DFT results

formula, system, theory, remark, result
gaseous pyridine, "C atom (bonded to H and 2 C; the lower in binding energy of 2 such; one of 2 alike), isolated gas-phase molecule", HSE06 ΔSCF on r2SCAN+rVV10 geometries, -, C 1s core-electron binding energy (CEBE) relative to vacuum after calibration to a single measured line 290.74 eV; shift in C 1s core ionisation energy relative to carbon attached to 4 H in CH4 gas -0.10 eV
ruthenium (0001) bearing a complete H adlayer in the fcc positions, "C atom (in C7H20NSi, which has no bond to the surface; bonded to 3 H and Si; C-Si 1.87 Å) of reacted SiMe3(NEt2) (turned into C7H20NSi (with H from the slab, with no bond to the surface)), surface coverage 0.99 nm⁻²", RPBE ΔSCF on r2SCAN+rVV10 geometries, "its lab check passed, but had no case like this; other products may be lower; a charge-transfer final state, so the main line may lie higher", "C 1s binding energy (referenced to the Fermi level, calibrated to one measured line) 286.09 eV"
"Mo(110), with half a layer of O in threefold hollows (2×1)", "C atom (bonded to 2 H, C and S) of intact adsorbed HexSH, coverage 0.89 per nm²", r2SCAN ΔSCF on r2SCAN+rVV10 geometries, "its lab check passed, but had no case like this; at best metastable, as a reacted form is lower", "C 1s binding energy (referenced to the Fermi level, calibrated to one measured line) 285.15 eV"
OH-terminated α-cristobalite SiO2(101) bearing 4.9 single Si–OH groups per square nanometer, "C atom (in a molecule with no bond to the surface; bonded to H, 2 C and Hf; one of 8 alike) of intact adsorbed Hf(MeCp)2Me(OMe), surface coverage 0.61 nm⁻²", PBEsol ΔSCF on r2SCAN+rVV10 geometries, "its lab check passed, but had no case like this", C 1s core-electron binding energy (CEBE) from the adsorbate-free substrate's vacuum level on a scale anchored to one measured line 290.04 eV
"hydroxylated monoclinic HfO2(-111), with 2.3 terminal OH and 2.3 bridging OH per nm²", "C atom (in C2H6HfO2; bonded to 3 H and O; C-O 1.43 Å) of the adsorbed product of the step O-H* + O-Hf(OMe)3* → (O)2Hf(OMe)2* + MeOH (earlier: Hf(OMe)4 monomer binds at O-H and loses OMe as MeOH), coverage 0.76 per nm²", PBEsol ΔSCF on r2SCAN+rVV10 geometries, "its lab check passed, but had no case like this; the product may have lower forms", C 1s core-electron binding energy (CEBE) from the adsorbate-free substrate's vacuum level on a scale anchored to one measured line 290.80 eV
Si0.5Ge0.5(100)-(2×1) with the dangling bond of every dimer atom saturated by one H, "C atom (in C4F6; bonded to 2 F and C, and to Si of the surface) of reacted hexafluorobutadiene (inserted into a surface Ge-Si bond), surface coverage 0.82 nm⁻²", PBEsol ΔSCF on r2SCAN+rVV10 geometries, "its lab check passed, but had no case like this; one random arrangement of the alloy; other products may be lower", C 1s core-electron binding energy (CEBE) from the adsorbate-free substrate's vacuum level on a scale anchored to one measured line 293.53 eV
gaseous isopropoxodimethylgallium (GaMe2(OiPr)), "C atom (bonded to 3 H and Ga; one of 2 alike), isolated gas-phase molecule", RPBE ΔSCF on r2SCAN+rVV10 geometries, "its lab check passed, but lacked some of these elements", C 1s core-electron binding energy (CEBE) relative to vacuum after calibration to a single measured line 289.79 eV; shift in C 1s core ionisation energy relative to carbon attached to 4 H in CH4 gas -1.05 eV
amorphous Al2O3 bearing 7.2 OH groups per square nanometer, "C atom (bonded to 3 H and Si; C-Si 1.88 Å) of intact adsorbed SiMe2(NMe2)2, surface coverage 0.90 nm⁻²", r2SCAN ΔSCF on r2SCAN+rVV10 geometries, "its lab check passed, but had no case like this; one small patch, and a learned potential made the glass; the surface is metastable, as it has a lower form", C 1s core-electron binding energy (CEBE) from the adsorbate-free substrate's vacuum level on a scale anchored to one measured line 290.22 eV
pristine iridium (111) substrate, "C atom (bonded to 3 H and Al) of intact adsorbed AlMe2Cl, surface coverage 0.98 nm⁻²", r2SCAN ΔSCF on r2SCAN+rVV10 geometries, "its lab check passed, but had no case like this; partly dissociated, with a bond stretched by over 18%", "C 1s binding energy (referenced to the Fermi level, calibrated to one measured line) 282.84 eV"
bare RuAl(110), "C atom (bonded to H, 2 C and Ru; C-C 1.42 to 1.43 Å, C-Ru 2.22 Å; one of 3 alike) of intact adsorbed Ru(EtCp)2, coverage 1.00 per nm²", PBEsol ΔSCF on r2SCAN+rVV10 geometries, "its lab check passed, but had no case like this; partly dissociated, with a bond stretched by over 18%; at best metastable, as a reacted form is lower; a charge-transfer final state, so the main line may lie higher", "C 1s binding energy (referenced to the Fermi level, calibrated to one measured line) 284.93 eV"
gaseous hexafluorobutadiene (C4F6), "C atom (bonded to 2 F and C; one of 2 alike), isolated gas-phase molecule", r2SCAN ΔSCF on r2SCAN+rVV10 geometries, -, C 1s core-electron binding energy (CEBE) relative to vacuum after calibration to a single measured line 296.10 eV; shift in C 1s core ionisation energy relative to carbon attached to 4 H in CH4 gas 5.26 eV; C 1s initial-state shift vs. C bound to 4 H in CH4(g) 6.24 eV; final-state relaxation contribution to the C 1s chemical shift from carbon bonded to 4 hydrogen atoms in the free CH4 molecule -0.98 eV